DFT results

P63mc CdSe(10-10) covered by R-3m RbNdS2(0001) / r2SCAN+rVV10 / work per unit area to separate the interface into two free surfaces 0.255 J m-2 / shortest film–substrate distance 3.62 Å / dipole potential step across the interface -2.20 eV
Pnma CaH2(011) covered by P21/c Ca3WO6(10-1) / r2SCAN+rVV10 / work per unit area to separate the interface into two free surfaces 1.89 J m-2 / shortest film–substrate distance 2.20 Å / dipole potential step across the interface -0.465 eV
Cmcm HfGe2(010) covered by Fm-3m Ca(100) / r2SCAN+rVV10 / work per unit area to separate the interface into two free surfaces 2.58 J m-2 / shortest film–substrate distance 3.08 Å / contact potential difference Φ(Ca) − Φ(HfGe2) -2.39 eV
Mo(110)/tetragonal zirconia-structured ZrO2(101) stack / r2SCAN+rVV10 (remark: this method failed a lab check: a work of adhesion's change between two substrates) / reversible work per unit area to separate the interface into two free surfaces 1.84 J m-2 / W_ad (capped at 2γ_metal) 1.84 J m-2 / contact angle θ 117 deg
Pnma GdScO3(001) covered by Fm-3m BaO(100) / r2SCAN+rVV10 / work per unit area to separate the interface into two free surfaces 0.922 J m-2 / shortest film–substrate distance 2.12 Å / dipole potential step across the interface -1.91 eV
P63/mcm Nb5N6(10-12) on Fm-3m Au(110), fit 3 / r2SCAN+rVV10 / work per unit area to separate the interface into two free surfaces 1.89 J m-2 / shortest film–substrate distance 2.08 Å / contact potential difference Φ(Nb5N6) − Φ(Au) -1.56 eV
Cmcm YSi(001) covered by I4/mcm Co2B(101) / r2SCAN+rVV10 / work per unit area to separate the interface into two free surfaces 3.01 J m-2 / shortest film–substrate distance 2.12 Å / contact potential difference Φ(Co2B) − Φ(YSi) 1.30 eV
Im-3m V(100) covered by Cmcm CrB(010) / r2SCAN+rVV10 / work per unit area to separate the interface into two free surfaces 7.06 J m-2 / shortest film–substrate distance 2.24 Å / contact potential difference Φ(CrB) − Φ(V) 0.228 eV
Fm-3m CaO(100) on P63mc AlN(10-10) / r2SCAN+rVV10 / work per unit area to separate the interface into two free surfaces 1.33 J m-2 / shortest film–substrate distance 1.91 Å / dipole potential step across the interface -2.60 eV
I4/mmm Bi2O2Se(101) covered by Fm-3m Mg2Ge(111) / r2SCAN+rVV10 / work per unit area to separate the interface into two free surfaces 1.14 J m-2 / shortest film–substrate distance 1.97 Å / dipole potential step across the interface -0.198 eV
Pnma YScO3(100) covered by R-3m RbTmO2(10-11) / r2SCAN+rVV10 / work per unit area to separate the interface into two free surfaces 1.04 J m-2 / shortest film–substrate distance 2.09 Å / dipole potential step across the interface -2.75 eV
R-3m RbTmO2(0001) on Pa-3 PtP2(100) / r2SCAN+rVV10 / work per unit area to separate the interface into two free surfaces 0.537 J m-2 / shortest film–substrate distance 3.57 Å / dipole potential step across the interface -3.98 eV
P63mc ZnO(0001)A covered by P-3m1 La2O3(0001) / r2SCAN+rVV10 / work per unit area to separate the interface into two free surfaces 2.14 J m-2 / shortest film–substrate distance 2.00 Å / dipole potential step across the interface 0.689 eV
R-3m HgIn(11-20) covered by Fm-3m NdSe(100) / r2SCAN+rVV10 / work per unit area to separate the interface into two free surfaces 1.33 J m-2 / shortest film–substrate distance 3.24 Å / contact potential difference Φ(NdSe) − Φ(HgIn) -1.66 eV
I4/mmm Bi2O2Se(101) covered by Fm-3m Na2O(111) / r2SCAN+rVV10 / work per unit area to separate the interface into two free surfaces 0.782 J m-2 / shortest film–substrate distance 2.13 Å / dipole potential step across the interface -1.64 eV
P-4m2 AlInAs2(100) [zincblende (110)] covered by Cmcm YSi(010) / r2SCAN+rVV10 (remark: this method failed a lab check: work of separation) / work per unit area to separate the interface into two free surfaces 1.50 J m-2
P4/ncc Sr3SiO5(101) covered by I4/mmm Ca4Sb2O(001) / r2SCAN+rVV10 / work per unit area to separate the interface into two free surfaces 1.09 J m-2 / shortest film–substrate distance 2.11 Å / dipole potential step across the interface 1.28 eV
P-3m1 Pr2O2Se(0001) covered by F-43m ZnSe(111)B, fit 3 / r2SCAN+rVV10 / work per unit area to separate the interface into two free surfaces 1.04 J m-2 / shortest film–substrate distance 1.86 Å / dipole potential step across the interface 0.285 eV
Pnma GdAlO3(001) covered by Ia-3 Gd2O3(110) / r2SCAN+rVV10 / work per unit area to separate the interface into two free surfaces 2.06 J m-2 / shortest film–substrate distance 2.19 Å / dipole potential step across the interface -2.26 eV
C2/m NbAs2(20-1) on C2/m TaAs2(20-1) / r2SCAN+rVV10 / work per unit area to separate the interface into two free surfaces 2.74 J m-2 / shortest film–substrate distance 2.43 Å / contact potential difference Φ(NbAs2) − Φ(TaAs2) -0.0743 eV
Fm-3m Al(100) on P4/nmm HfSiS(001) / r2SCAN+rVV10 / work per unit area to separate the interface into two free surfaces 0.635 J m-2 / shortest film–substrate distance 2.50 Å / contact potential difference Φ(Al) − Φ(HfSiS) -0.499 eV
R3m GeTe(11-20) covered by Fd-3m Lu2Sn2O7(110) / r2SCAN+rVV10 / work per unit area to separate the interface into two free surfaces 0.917 J m-2 / shortest film–substrate distance 1.87 Å / dipole potential step across the interface -1.56 eV
P63/mmc Zr3Al3C5(0001) covered by I41/amd Sn(101) / r2SCAN+rVV10 / work per unit area to separate the interface into two free surfaces 2.02 J m-2 / shortest film–substrate distance 2.73 Å / contact potential difference Φ(Sn) − Φ(Zr3Al3C5) 1.32 eV
Ia-3 Dy2O3(110) on Fd-3m Si(110) / r2SCAN+rVV10 / work per unit area to separate the interface into two free surfaces 2.07 J m-2 / shortest film–substrate distance 1.71 Å / dipole potential step across the interface -3.35 eV
R-3m AgScO2(01-12) covered by Fm-3m BaSe(100) / r2SCAN+rVV10 / work per unit area to separate the interface into two free surfaces 0.643 J m-2 / shortest film–substrate distance 2.92 Å / dipole potential step across the interface -0.427 eV
Cmce Ga(100) on R-3c Ti2O3(0001) / r2SCAN+rVV10 / work per unit area to separate the interface into two free surfaces 1.65 J m-2 / shortest film–substrate distance 2.56 Å / contact potential difference Φ(Ga) − Φ(Ti2O3) 0.949 eV
P42/mnm TiO2(110) covered by P21/m ZrS3(001) / r2SCAN+rVV10 / work per unit area to separate the interface into two free surfaces 0.258 J m-2 / shortest film–substrate distance 2.90 Å / dipole potential step across the interface 0.0438 eV
Fm-3m ScSb(100) covered by Pm-3m PrCd(100) / r2SCAN+rVV10 / work per unit area to separate the interface into two free surfaces 1.58 J m-2 / shortest film–substrate distance 3.12 Å / contact potential difference Φ(PrCd) − Φ(ScSb) -1.50 eV
Fm-3m CaSe(100) covered by F-43m AlAs(110) / r2SCAN+rVV10 / work per unit area to separate the interface into two free surfaces 0.346 J m-2 / shortest film–substrate distance 2.55 Å / dipole potential step across the interface 1.12 eV
P6/mmm NdGa2(10-12) on I4/m Hf5Te4(110) / r2SCAN+rVV10 / work per unit area to separate the interface into two free surfaces 1.25 J m-2 / shortest film–substrate distance 2.77 Å / contact potential difference Φ(NdGa2) − Φ(Hf5Te4) -0.715 eV
Fm-3m CoSi2(111) covered by P63/mmc La(0001), fit 2 / r2SCAN+rVV10 / work per unit area to separate the interface into two free surfaces 3.74 J m-2 / shortest film–substrate distance 2.94 Å / contact potential difference Φ(La) − Φ(CoSi2) -1.87 eV
R-3m RbLaS2(10-14) covered by I4/mcm TiSb2(101) / r2SCAN+rVV10 (remark: this method failed a lab check: work of separation) / work per unit area to separate the interface into two free surfaces 0.658 J m-2